First-principles data

1. Ba3NF3 [P2_1/m], (010) surface, thickness t = 8.0 Å: HISS CBM depth below vacuum 0.93 eV
2. Li2YO6I [R-3], (11-20) surface, thickness t = 10.3 Å: PBEsol CBM depth below vacuum 5.37 eV
3. CrSCl [Pmmn], atomically thin sheet, layer count 1: HSE12 CBM depth below vacuum 5.17 eV
4. barium magnesium bismuth fluoride BaMgBiF [P4/nmm], (100) surface, thickness t = 9.3 Å: HISS+SOC CBM depth below vacuum 2.16 eV
5. MgTlO6I [P312], (11-20) surface, thickness t = 10.4 Å: LDA CBM depth below vacuum 7.26 eV
6. SrSiO3 [Pna2_1], (010) surface, thickness t = 16.9 Å: optB86b-vdW CBM depth below vacuum 1.96 eV
7. Ga4BP5 [R3m], (11-20) surface, thickness t = 3.7 Å: r2SCAN CBM depth below vacuum 3.78 eV
8. rubidium scandium sulfide RbScS2, film with its surfaces parallel to the (11-20) planes, ca. 10 Å thick, outermost rubidium exchanged for sodium: HISS CBM depth below vacuum 2.70 eV
9. CdSiSb2, (110) film, about 9 Å thick (on the ordered crystal's own axes), with P for the outermost Sb: HISS CBM depth below vacuum 4.32 eV
10. RbPS3 [Immm], (110) surface, thickness t = 16.1 Å: TASK CBM depth below vacuum 2.58 eV
11. indium aluminum arsenide In5AlAs6 [P31m], (10-10) surface, thickness t = 19.1 Å: LDA CBM depth below vacuum 4.62 eV
12. zirconium oxide ZrO2, film with its surfaces parallel to the (110) planes, ca. 7 Å thick, outermost oxygen exchanged for selenium: LDA CBM depth below vacuum 4.77 eV
13. nickel vanadium oxide NiV2O6 [C2/c], (001) surface, thickness t = 5.3 Å: PBEsol CBM depth below vacuum 6.93 eV
14. rubidium magnesium antimonide RbMgSb [P4/nmm], (100) surface, thickness t = 17.0 Å: HSE06 CBM depth below vacuum 2.29 eV
15. BaPo [Fm-3m], (110) surface, 12.5 Å film: r2SCAN CBM depth below vacuum 2.44 eV
16. LaAgSeTe [R-3m], (11-20) surface, 11.8 Å film: r2SCAN CBM depth below vacuum 2.84 eV